Simulation summary

[HSE06 hybrid DFT] YScZnNi (F-43m) (remark: doubtful: it includes the strain energy of another functional's geometry): ΔHf = -0.36 eV/atom